Calculated properties

1. amorphous InGaZnO_x (In/Ga/Zn molar ratio 3/1/1), O atom (neighbours Ga at 1.90 Å (which has 4 O), Zn at 1.96 Å (3 O), Zn at 2.11 Å (5 O), In at 2.14 Å (5 O); 2.59 Å from the defect) at an O vacancy holding one H (charge +1; as H on metal; the missing O was bonded to 2 In and 2 Zn; nearest metals Zn at 2.0 Å, In at 2.1 Å, In at 2.4 Å, Zn at 2.6 Å and Zn at 3.1 Å): LAK on r2SCAN geometries (remark: such values missed their lab check; a learned potential made the glass) electric quadrupole coupling constant C_Q of the O-17 nucleus 2.58 MHz, ηQ 0.23
2. InGaZnO4 (amorphous, quench rate = 270 K/ps), O atom (bonded to 1 Ga and 2 Zn at 1.82 to 1.93 Å), quenched, defect-free, sample ID 1: r2SCAN meta-GGA (remark: such values missed their lab check; a learned potential made the glass) electric quadrupole coupling constant C_Q of the O-17 nucleus 4.03 MHz, ηQ 0.79
3. amorphous InGaZnO_x (In/Ga/Zn molar ratio 2/1/1), O atom (bonded to 1 Ga and 3 Zn; 3.44 Å from the defect) at interstitial H (charge -1; as a hydroxyl; nearest metals Ga at 2.4 Å, In at 2.7 Å, In at 2.9 Å, Zn at 2.9 Å and In at 3.1 Å): LAK on r2SCAN geometries (remark: such values missed their lab check; a learned potential made the glass; the structure isn't a minimum in HSE06; it may ionize in a larger cell; metals trap two of the electrons, and in HSE06 such forms are almost never as stable as charge +1; includes a lasting rearrangement of the glass) electric quadrupole coupling constant C_Q of the O-17 nucleus 4.65 MHz
4. amorphous InGaZnO_x (In/Ga/Zn molar ratio 2/1/2), O atom (bonded to 2 In, 1 Ga and 1 Zn; 2.30 Å from the defect) at an O vacancy (charge +2; the missing O was bonded to 2 In, 1 Ga and 1 Zn; nearest metals Zn at 1.9 Å, Ga at 2.0 Å, In at 2.4 Å, In at 2.6 Å and Ga at 3.3 Å): LAK on r2SCAN geometries (remark: such values missed their lab check; a learned potential made the glass) electric quadrupole coupling constant C_Q of the O-17 nucleus -2.39 MHz
5. amorphous InGaZnO_x (In/Ga/Zn molar ratio 1/1/2), O atom (bonded to 1 In and 3 Zn; 3.62 Å from the defect) at an O vacancy (charge 0; the missing O was bonded to 1 In, 1 Ga and 2 Zn; nearest metals Zn at 1.6 Å, In at 1.9 Å, Zn at 2.3 Å, Ga at 2.5 Å and Zn at 3.2 Å): r2SCAN meta-GGA (remark: such values missed their lab check; a learned potential made the glass; it may ionize in a larger cell; includes a lasting rearrangement of the glass) electric quadrupole coupling constant C_Q of the O-17 nucleus -1.44 MHz, ηQ 0.80
6. amorphous In-Zn oxide (In:Zn = 1:1), O atom (bonded to 4 In; 3.81 Å from the defect) at an O vacancy holding one H (charge +1; as H on metal; the missing O was bonded to 3 In and 1 Zn; nearest metals Zn at 2.0 Å, In at 2.2 Å, In at 2.2 Å, In at 2.7 Å and Zn at 3.3 Å): LAK on r2SCAN geometries (remark: such values missed their lab check; a learned potential made the glass) electric quadrupole coupling constant C_Q of the O-17 nucleus -1.48 MHz
7. amorphous InGaZnO_x (In/Ga/Zn molar ratio 2/2/1), O atom (bonded to 2 In, 1 Ga and 1 Zn; 2.66 Å from the defect) at interstitial H (charge -1; as a hydroxyl; nearest metals Ga at 2.4 Å, Zn at 2.6 Å, Zn at 2.6 Å, In at 2.8 Å and Ga at 2.9 Å): LAK on r2SCAN geometries (remark: such values missed their lab check; a learned potential made the glass; it may ionize in a larger cell; metals trap two of the electrons, and in HSE06 such forms are almost never as stable as charge +1) electric quadrupole coupling constant C_Q of the O-17 nucleus 1.71 MHz
8. amorphous InGaZnO_x (In/Ga/Zn molar ratio 1/1/4), O atom (bonded to 1 In and 3 Zn; 2.78 Å from the defect) at an O vacancy holding two H (charge 0; as two H on metals; the missing O was bonded to 4 Zn; nearest metals Zn at 1.9 Å, Zn at 2.0 Å, Zn at 2.1 Å, Zn at 2.1 Å and Zn at 3.7 Å): LAK on r2SCAN geometries (remark: such values missed their lab check; a learned potential made the glass; includes a lasting rearrangement of the glass) electric quadrupole coupling constant C_Q of the O-17 nucleus -2.41 MHz
9. amorphous In-Ga-O with In:Ga = 1:1, O atom (bonded to 2 In and 1 Ga; 3.50 Å from the defect) at interstitial H (charge -1; as H on metal; nearest metals In at 1.9 Å, In at 2.0 Å, Ga at 2.6 Å, In at 2.9 Å and Ga at 3.4 Å): LAK on r2SCAN geometries (remark: such values missed their lab check; a learned potential made the glass; usually not the lowest form at this charge; includes a lasting rearrangement of the glass) electric quadrupole coupling constant C_Q of the O-17 nucleus 3.59 MHz
10. a-In2O3, O atom (bonded to 4 In; to 3 In without the defect; 2.95 Å from the defect) at an O vacancy holding one H (charge +1; as H on metal; the missing O was bonded to 3 In; nearest metals In at 2.2 Å, In at 2.2 Å, In at 2.3 Å, In at 3.8 Å and In at 3.8 Å): r2SCAN meta-GGA (remark: such values missed their lab check; a learned potential made the glass) electric quadrupole coupling constant C_Q of the O-17 nucleus -3.51 MHz, ηQ 0.86
11. amorphous InGaZnO_x (In/Ga/Zn molar ratio 10/1/1), O atom (bonded to 4 In at 2.07 to 2.30 Å), quenched, defect-free, sample ID 2: r2SCAN with semicore states (remark: such values missed their lab check; a learned potential made the glass) electric quadrupole coupling constant C_Q of the O-17 nucleus 1.33 MHz
12. amorphous InGaZnO_x (In/Ga/Zn molar ratio 5/1/3), O atom (bonded to 2 In and 1 Ga; to 3 In and 1 Ga without the defect; 3.63 Å from the defect) at interstitial H (charge -1; as a hydroxyl; nearest metals Zn at 2.6 Å, In at 2.8 Å, In at 2.9 Å, In at 3.1 Å and In at 3.1 Å): r2SCAN meta-GGA (remark: such values missed their lab check; a learned potential made the glass; metals trap two of the electrons, and in HSE06 such forms are almost never as stable as charge +1; includes a lasting rearrangement of the glass) electric quadrupole coupling constant C_Q of the O-17 nucleus -4.65 MHz, ηQ 0.78